| crystal | symmetry | system | functional | remark | result | experimental value |
|---|---|---|---|---|---|---|
| YGa3Al2N6 | C222 | - | r2SCAN meta-GGA | - | G_VRH 74.88 GPa; VRH-averaged elastic modulus E 197.2 GPa; polycrystalline Poisson's ratio ν (Hill average) 0.317; speed of sound (longitudinal, polycrystalline) 7.470 km/s; transverse wave speed c_T in a polycrystalline solid 3.869 km/s | - |
| ordered Mg0.4Hg0.6S0.4Te0.6 | R3m | - | MACE-MPA-0 (machine-learned potential) | - | G_VRH 13.35 GPa; VRH-averaged elastic modulus E 35.83 GPa; elastic stiffness constant C11 60.63 GPa; elastic stiffness constant C12 29.19 GPa; elastic stiffness constant C13 23.79 GPa; elastic stiffness constant C33 65.72 GPa | - |
| ZrIrCuIn | F-43m | - | PET-OMat-S (machine-learned potential) | - | G_VRH 29.60 GPa; VRH-averaged elastic modulus E 83.22 GPa; elastic stiffness constant C11 158.6 GPa; elastic stiffness constant C12 141.3 GPa; elastic stiffness constant C44 62.94 GPa; polycrystalline Poisson's ratio ν (Hill average) 0.406 | - |
| Zn2GeVAs4 | I-42m | - | MACE-MPA-0 (machine-learned potential) | not the ground state | G_VRH 19.27 GPa; VRH-averaged elastic modulus E 52.11 GPa; elastic stiffness constant C11 81.03 GPa; elastic stiffness constant C12 56.13 GPa; elastic stiffness constant C13 47.18 GPa; elastic stiffness constant C33 70.25 GPa | - |
| MgLi2SiS4 | Ama2 | - | PET-OMat-S (machine-learned potential) | - | G_VRH 10.37 GPa; VRH-averaged elastic modulus E 27.66 GPa; max. Γ phonon freq. (computed cell) 577.4 cm-1; configurational energy (I-42m ordering taken as zero) 182.3 meV per atom; polycrystalline Poisson's ratio ν (Hill average) 0.334; speed of sound (longitudinal, polycrystalline) 4.657 km/s | - |
| SrAg6Si2 | P4/mmm | at the lattice parameters of CaAg6Si2 | HSE06 hybrid DFT | doubtful | G_VRH 39.12 GPa; VRH-averaged elastic modulus E 102.8 GPa; elastic stiffness constant C12 59.10 GPa; elastic stiffness constant C33 133.4 GPa; polycrystalline Poisson's ratio ν (Hill average) 0.314; speed of sound (longitudinal, polycrystalline) 4.295 km/s | - |
| PbHg2SeTe2 | P3m1 | - | SevenNet-0 (machine-learned potential) | - | G_VRH 5.89 GPa; VRH-averaged elastic modulus E 16.61 GPa; elastic stiffness constant C11 40.35 GPa; elastic stiffness constant C12 25.40 GPa; elastic stiffness constant C13 24.38 GPa; elastic stiffness constant C33 44.89 GPa | - |
| SnGe5S3Te3 | Cm | - | PET-OMat-S (machine-learned potential) | - | G_VRH 13.93 GPa; VRH-averaged elastic modulus E 35.78 GPa; polycrystalline Poisson's ratio ν (Hill average) 0.284; speed of sound (longitudinal, polycrystalline) 3.026 km/s; transverse wave speed c_T in a polycrystalline solid 1.661 km/s; Debye temperature from elastic constants 185.3 K | - |
| Ru3Ga | Fm-3m | - | PET-OMat-S (machine-learned potential) | - | G_VRH 56.46 GPa; VRH-averaged elastic modulus E 156.7 GPa; elastic stiffness constant C11 260.0 GPa; elastic stiffness constant C12 217.9 GPa; elastic stiffness constant C44 106.6 GPa; polycrystalline Poisson's ratio ν (Hill average) 0.387 | - |
| MnFeCoNi | I-4m2 | - | MEAM (force field) | - | G_VRH 66.38 GPa; VRH-averaged elastic modulus E 177.9 GPa; elastic stiffness constant C11 234.9 GPa; elastic stiffness constant C12 159.5 GPa; elastic stiffness constant C13 155.6 GPa; elastic stiffness constant C33 260.0 GPa | MnFeCoNi (Fm-3m): shear modulus = 77 GPa (polycrystal) |
| CaZrN2 | P4/nmm | - | GGA-PBEsol | - | G_VRH 24.12 GPa; VRH-averaged elastic modulus E 67.84 GPa; polycrystalline Poisson's ratio ν (Hill average) 0.406 | - |
| Ag7Al3 | C2/m | - | SevenNet-l3i5 (machine-learned potential) | - | G_VRH 14.47 GPa; VRH-averaged elastic modulus E 41.21 GPa; polycrystalline Poisson's ratio ν (Hill average) 0.424; speed of sound (longitudinal, polycrystalline) 3.682 km/s; transverse wave speed c_T in a polycrystalline solid 1.339 km/s; Debye temperature from elastic constants 175.4 K | - |
| Pd3Ag2Sn | Cmmm | - | PET-OMat-S (machine-learned potential) | - | G_VRH 41.01 GPa; VRH-averaged elastic modulus E 110.5 GPa; polycrystalline Poisson's ratio ν (Hill average) 0.348; speed of sound (longitudinal, polycrystalline) 4.057 km/s; transverse wave speed c_T in a polycrystalline solid 1.961 km/s; Debye temperature from elastic constants 255.4 K | - |
| BiSb3P4Te4 | P1 | - | rVV10 | - | G_VRH 9.05 GPa; VRH-averaged elastic modulus E 23.48 GPa; polycrystalline Poisson's ratio ν (Hill average) 0.298 | - |
| Ta2CrGe3C6 | P3m1 | at the lattice parameters of Ta2TiGe3C6 | MACE-MPA-0 (machine-learned potential) | - | G_VRH 61.87 GPa; VRH-averaged elastic modulus E 162.4 GPa; elastic stiffness constant C11 246.9 GPa; elastic stiffness constant C12 78.68 GPa; elastic stiffness constant C13 102.6 GPa; elastic stiffness constant C33 236.0 GPa | - |
| ZnTa2O6 | P4_2/mnm | - | MACE-MPA-0 (machine-learned potential) | - | G_VRH 83.46 GPa; VRH-averaged elastic modulus E 217.1 GPa; elastic stiffness constant C11 234.6 GPa; elastic stiffness constant C12 142.1 GPa; elastic stiffness constant C13 133.9 GPa; elastic stiffness constant C33 375.1 GPa | - |
| Bi3AsS3 | P2_1/m | - | r2SCAN meta-GGA | - | G_VRH 14.17 GPa; VRH-averaged elastic modulus E 35.96 GPa; polycrystalline Poisson's ratio ν (Hill average) 0.269; speed of sound (longitudinal, polycrystalline) 2.582 km/s; transverse wave speed c_T in a polycrystalline solid 1.451 km/s | - |
| Ni12AlSb3 | P4/mmm | - | SevenNet-0 (machine-learned potential) | - | G_VRH 49.44 GPa; VRH-averaged elastic modulus E 135.5 GPa; elastic stiffness constant C11 228.0 GPa; elastic stiffness constant C12 146.1 GPa; elastic stiffness constant C13 148.2 GPa; elastic stiffness constant C33 227.9 GPa | - |
| CdHg3S2TeSe | Imm2 | Imm2 order with 100% unlike pairs | PET-OMAD-S (machine-learned potential) | - | G_VRH 13.83 GPa; VRH-averaged elastic modulus E 38.05 GPa; max. Γ phonon freq. (computed cell) 252.3 cm-1; configurational energy (Amm2 ordering taken as zero) -8.254 meV per atom; polycrystalline Poisson's ratio ν (Hill average) 0.376; speed of sound (longitudinal, polycrystalline) 3.096 km/s | - |
| Mg4La4CdAg3In4 | P-43m | - | PET-OMat-S (machine-learned potential) | - | G_VRH 16.58 GPa; VRH-averaged elastic modulus E 44.77 GPa; elastic stiffness constant C11 68.83 GPa; elastic stiffness constant C12 40.36 GPa; elastic stiffness constant C44 18.35 GPa; polycrystalline Poisson's ratio ν (Hill average) 0.350 | - |
| V3Sb | Cmcm | - | PET-OMAD-S (machine-learned potential) | - | G_VRH 67.30 GPa; VRH-averaged elastic modulus E 175.7 GPa; polycrystalline Poisson's ratio ν (Hill average) 0.305; speed of sound (longitudinal, polycrystalline) 5.574 km/s; transverse wave speed c_T in a polycrystalline solid 2.952 km/s; Debye temperature from elastic constants 400.5 K | - |
| Sc3CoZn2 | P4/mmm | - | PET-OMat-S (machine-learned potential) | - | G_VRH 37.23 GPa; VRH-averaged elastic modulus E 97.08 GPa; elastic stiffness constant C11 120.8 GPa; elastic stiffness constant C12 57.67 GPa; elastic stiffness constant C13 69.91 GPa; elastic stiffness constant C33 105.0 GPa | - |
| BaSr2O3 | C2/m | - | rigid-ion Morse (force field) | - | G_VRH 36.36 GPa; VRH-averaged elastic modulus E 92.63 GPa; max. Γ phonon freq. (computed cell) 449.1 cm-1; configurational energy (Immm ordering taken as zero) -3.772 meV per atom; polycrystalline Poisson's ratio ν (Hill average) 0.274; speed of sound (longitudinal, polycrystalline) 4.618 km/s | - |
| Ba4ZrAgO8 | Cmmm | - | SevenNet-0 (machine-learned potential) | - | G_VRH 18.83 GPa; VRH-averaged elastic modulus E 52.67 GPa; polycrystalline Poisson's ratio ν (Hill average) 0.399; speed of sound (longitudinal, polycrystalline) 4.328 km/s; transverse wave speed c_T in a polycrystalline solid 1.777 km/s; Debye temperature from elastic constants 230.9 K | - |